With r2SCAN, we obtain for CsRbTlF3 in P21/m an electron density-of-states effective mass of 0.81 mₑ, an effective density of states in the conduction band at 300 K of 1.8e+19 per cm³, an energy offset of the second conduction band from the first of 0.18 eV, an effective mass of holes of 2.4 mₑ, a hole density-of-states effective mass of 5.1 mₑ and a N_V (300 K) of 2.9e+20 per cm³.

With r2SCAN+rVV10, we obtain for Ba3Ag3InTe6 in Cmc21 an electron density-of-states effective mass of 0.26 mₑ, an effective density of states in the conduction band at 300 K of 3.3e+18 per cm³, an energy offset of the second conduction band from the first of 0.21 eV, an effective mass of holes of 0.54 mₑ, a hole density-of-states effective mass of 0.79 mₑ and a N_V (300 K) of 1.8e+19 per cm³.

With r2SCAN, we obtain for Ba2CeThN4 in P2/m an electron density-of-states effective mass of 0.53 mₑ, an effective density of states in the conduction band at 300 K of 9.8e+18 per cm³, an energy offset of the second conduction band from the first of 0.10 eV, an effective mass of holes of 0.77 mₑ, a hole density-of-states effective mass of 1.7 mₑ and a N_V (300 K) of 5.5e+19 per cm³.

Calculations on CaHgCl2 in R-3m with r2SCAN+rVV10 yield an electron density-of-states effective mass of 1.5 mₑ, an effective density of states in the conduction band at 300 K of 4.7e+19 per cm³, an energy offset of the second conduction band from the first of 0.23 eV, an effective mass of holes of 1.4 mₑ, a hole density-of-states effective mass of 4.4 mₑ and a N_V (300 K) of 2.3e+20 per cm³.

Calculations on orthorhombic SrSnO3 in Pnma with r2SCAN yield an electron density-of-states effective mass of 0.36 mₑ, an effective density of states in the conduction band at 300 K of 5.5e+18 per cm³, an energy offset of the second conduction band from the first of 2.88 eV, an effective mass of holes of 2.1 mₑ, a hole density-of-states effective mass of 3.8 mₑ and a N_V (300 K) of 1.8e+20 per cm³.

With r2SCAN+rVV10, we obtain for Mg(IO3)2·4H2O in P21/c an electron density-of-states effective mass of 3.4 mₑ, an effective density of states in the conduction band at 300 K of 1.6e+20 per cm³, an energy offset of the second conduction band from the first of 0.12 eV, an effective mass of holes of 8.6 mₑ, a hole density-of-states effective mass of 9.4 mₑ and a N_V (300 K) of 7.3e+20 per cm³.

With r2SCAN, we obtain for Na4Sc3InS8 in R-3m an electron density-of-states effective mass of 0.50 mₑ, an effective density of states in the conduction band at 300 K of 8.9e+18 per cm³, an energy offset of the second conduction band from the first of 0.59 eV, an effective mass of holes of 0.99 mₑ, a hole density-of-states effective mass of 2.3 mₑ and a N_V (300 K) of 8.8e+19 per cm³.

With r2SCAN+U, we obtain for elpasolite-type K2LiFeF6 an electron density-of-states effective mass of 25 mₑ, an effective density of states in the conduction band at 300 K of 3.1e+21 per cm³, an energy distance to the next-lowest conduction band with the same spin orientation of 0.00 eV, an effective mass of holes of 2.9 mₑ, a hole density-of-states effective mass of 4.6 mₑ and a N_V (300 K) of 2.5e+20 per cm³.

With r2SCAN, we obtain for LuPuO4 in P4/mmm an electron density-of-states effective mass of 1.1 mₑ, an effective density of states in the conduction band at 300 K of 3e+19 per cm³, an energy distance to the next-lowest conduction band with the same spin orientation of 0.13 eV, an energy offset to the CBM of the other spin channel of 1.14 eV, an effective mass of holes of 1.0 mₑ and a hole density-of-states effective mass of 0.81 mₑ.

Calculations on RbCu2ZrCl8 in P-1 with r2SCAN+rVV10 yield an electron density-of-states effective mass of 8.4 mₑ, an effective density of states in the conduction band at 300 K of 6.1e+20 per cm³, an energy distance to the next-lowest conduction band with the same spin orientation of 1.78 eV, an effective mass of holes of 23 mₑ, a hole density-of-states effective mass of 12 mₑ and a N_V (300 K) of 1.1e+21 per cm³.

With r2SCAN+rVV10, we obtain for K2NdErTe4 in P2/m an electron density-of-states effective mass of 0.97 mₑ, an effective density of states in the conduction band at 300 K of 2.4e+19 per cm³, an energy offset of the second conduction band from the first of 0.03 eV, an effective mass of holes of 0.52 mₑ, a hole density-of-states effective mass of 1.0 mₑ and a N_V (300 K) of 2.5e+19 per cm³.

Calculations on Tl2PbIn2Cl6 in C2/m with r2SCAN+rVV10 yield an electron density-of-states effective mass of 0.56 mₑ, an effective density of states in the conduction band at 300 K of 1e+19 per cm³, an energy offset of the second conduction band from the first of 0.73 eV, an effective mass of holes of 1.3 mₑ, a hole density-of-states effective mass of 2.8 mₑ and a N_V (300 K) of 1.1e+20 per cm³.

With r2SCAN, we obtain for NaYbAs2O7 in C2 an electron density-of-states effective mass of 17 mₑ, an effective density of states in the conduction band at 300 K of 1.8e+21 per cm³, an energy distance to the next-lowest conduction band with the same spin orientation of 2.78 eV, an energy offset to the CBM of the other spin channel of 2.85 eV, an effective mass of holes of 12 mₑ and a hole density-of-states effective mass of 7.9 mₑ.

With r2SCAN, we obtain for K4Sc3RuO8 in R-3m an electron density-of-states effective mass of 12 mₑ, an effective density of states in the conduction band at 300 K of 1.1e+21 per cm³, an energy distance to the next-lowest conduction band with the same spin orientation of 1.18 eV, an effective mass of holes of 5.5 mₑ, a hole density-of-states effective mass of 6.2 mₑ and a N_V (300 K) of 3.9e+20 per cm³.

Calculations on KPu(PO4)2 in C2/m with r2SCAN yield an electron density-of-states effective mass of 20 mₑ, an effective density of states in the conduction band at 300 K of 2.2e+21 per cm³, an energy distance to the next-lowest conduction band with the same spin orientation of 0.18 eV, an energy offset to the CBM of the other spin channel of 0.58 eV, an effective mass of holes of 3.5 mₑ and a hole density-of-states effective mass of 3.7 mₑ.

Calculations on KNaPb2Br6 in R3 with r2SCAN+rVV10 yield an electron density-of-states effective mass of 3.2 mₑ, an effective density of states in the conduction band at 300 K of 1.4e+20 per cm³, an energy offset of the second conduction band from the first of 0.00 eV, an effective mass of holes of 0.61 mₑ, a hole density-of-states effective mass of 0.58 mₑ and a N_V (300 K) of 1.1e+19 per cm³.

Calculations on CaSn4Te5 in Immm with r2SCAN+rVV10 yield an electron density-of-states effective mass of 0.62 mₑ, an effective density of states in the conduction band at 300 K of 1.2e+19 per cm³, an energy offset of the second conduction band from the first of 0.00 eV, an effective mass of holes of 0.090 mₑ, a hole density-of-states effective mass of 0.14 mₑ and a N_V (300 K) of 1.4e+18 per cm³.

With r2SCAN, we obtain for CaRuF5 in C2/c an electron density-of-states effective mass of 34 mₑ, an effective density of states in the conduction band at 300 K of 5.1e+21 per cm³, an energy distance to the next-lowest conduction band with the same spin orientation of 0.00 eV, an effective mass of holes of 6.5 mₑ, a hole density-of-states effective mass of 13 mₑ and a N_V (300 K) of 1.2e+21 per cm³.

Calculations on NOBr in P21/c with r2SCAN+rVV10 yield an electron density-of-states effective mass of 4.0 mₑ, an effective density of states in the conduction band at 300 K of 2e+20 per cm³, an energy offset of the second conduction band from the first of 0.00 eV, an effective mass of holes of 2.2 mₑ, a hole density-of-states effective mass of 6.0 mₑ and a N_V (300 K) of 3.6e+20 per cm³.

With r2SCAN, we obtain for ZnSbF5 in C2/c an electron density-of-states effective mass of 12 mₑ, an effective density of states in the conduction band at 300 K of 1e+21 per cm³, an energy offset of the second conduction band from the first of 0.10 eV, an effective mass of holes of 2.5 mₑ, a hole density-of-states effective mass of 6.2 mₑ and a N_V (300 K) of 3.9e+20 per cm³.

With r2SCAN, we obtain for RbLaSi(CN2)4 in I-4 an electron density-of-states effective mass of 18 mₑ, an effective density of states in the conduction band at 300 K of 1.9e+21 per cm³, an energy offset of the second conduction band from the first of 0.00 eV, an effective mass of holes of 5.2 mₑ, a hole density-of-states effective mass of 8.7 mₑ and a N_V (300 K) of 6.4e+20 per cm³.

Calculations on CsKAsP2 in Fmmm with r2SCAN+rVV10 yield an electron density-of-states effective mass of 0.51 mₑ, an effective density of states in the conduction band at 300 K of 9e+18 per cm³, an energy offset of the second conduction band from the first of 0.35 eV, an effective mass of holes of 1.0 mₑ, a hole density-of-states effective mass of 1.2 mₑ and a N_V (300 K) of 3.3e+19 per cm³.

Calculations on K2SeS2O6 in P21/c with r2SCAN yield an electron density-of-states effective mass of 7.5 mₑ, an effective density of states in the conduction band at 300 K of 5.2e+20 per cm³, an energy offset of the second conduction band from the first of 0.00 eV, an effective mass of holes of 11 mₑ, a hole density-of-states effective mass of 9.9 mₑ and a N_V (300 K) of 7.8e+20 per cm³.

Calculations on Cs2ThTe3 in C2/m with r2SCAN+rVV10 yield an electron density-of-states effective mass of 2.3 mₑ, an effective density of states in the conduction band at 300 K of 8.5e+19 per cm³, an energy offset of the second conduction band from the first of 0.03 eV, an effective mass of holes of 2.0 mₑ, a hole density-of-states effective mass of 2.4 mₑ and a N_V (300 K) of 9.4e+19 per cm³.

With r2SCAN+rVV10, we obtain for Bi2OS2 in P4/nmm an electron density-of-states effective mass of 1.5 mₑ, an effective density of states in the conduction band at 300 K of 4.5e+19 per cm³, an energy offset of the second conduction band from the first of 0.00 eV, an effective mass of holes of 0.21 mₑ, a hole density-of-states effective mass of 1.2 mₑ and a N_V (300 K) of 3.2e+19 per cm³.

Calculations on NaBiWTeO8 in I-4 with r2SCAN yield an electron density-of-states effective mass of 6.9 mₑ, an effective density of states in the conduction band at 300 K of 4.5e+20 per cm³, an energy offset of the second conduction band from the first of 1.00 eV, an effective mass of holes of 5.3 mₑ, a hole density-of-states effective mass of 13 mₑ and a N_V (300 K) of 1.2e+21 per cm³.

With r2SCAN+U+rVV10, we obtain for Cs2MnGeCl6 in Fm-3m an electron density-of-states effective mass of 1.2 mₑ, an effective density of states in the conduction band at 300 K of 3.2e+19 per cm³, an energy distance to the next-lowest conduction band with the same spin orientation of 0.48 eV, an effective mass of holes of 1.2 mₑ, a hole density-of-states effective mass of 2.5 mₑ and a N_V (300 K) of 9.8e+19 per cm³.

Calculations on Pm6WO12 in R-3 with r2SCAN yield an electron density-of-states effective mass of 14 mₑ, an effective density of states in the conduction band at 300 K of 1.3e+21 per cm³, an energy offset of the second conduction band from the first of 0.05 eV, an effective mass of holes of 3.5 mₑ, a hole density-of-states effective mass of 11 mₑ and a N_V (300 K) of 9e+20 per cm³.

Calculations on Sr3TeO6 in P21/c with r2SCAN yield an electron density-of-states effective mass of 0.49 mₑ, an effective density of states in the conduction band at 300 K of 8.5e+18 per cm³, an energy offset of the second conduction band from the first of 0.24 eV, an effective mass of holes of 5.3 mₑ, a hole density-of-states effective mass of 9.6 mₑ and a N_V (300 K) of 7.5e+20 per cm³.

With r2SCAN, we obtain for Pb2FePaO8 in Cmmm an electron density-of-states effective mass of 0.66 mₑ, an effective density of states in the conduction band at 300 K of 1.3e+19 per cm³, an energy distance to the next-lowest conduction band with the same spin orientation of 0.91 eV, an effective mass of holes of 2.9 mₑ, a hole density-of-states effective mass of 3.1 mₑ and a N_V (300 K) of 1.4e+20 per cm³.

With r2SCAN+U, we obtain for V3O5F in P2/m an electron density-of-states effective mass of 3.2 mₑ, an effective density of states in the conduction band at 300 K of 1.4e+20 per cm³, an energy distance to the next-lowest conduction band with the same spin orientation of 0.10 eV, an energy offset to the CBM of the other spin channel of 1.28 eV, an effective mass of holes of 4.3 mₑ and a hole density-of-states effective mass of 5.9 mₑ.

With r2SCAN+rVV10, we obtain for MoO2(HPO4)·H2O in P21/m an electron density-of-states effective mass of 7.5 mₑ, an effective density of states in the conduction band at 300 K of 5.2e+20 per cm³, an energy offset of the second conduction band from the first of 0.00 eV, an effective mass of holes of 4.7 mₑ, a hole density-of-states effective mass of 10 mₑ and a N_V (300 K) of 8e+20 per cm³.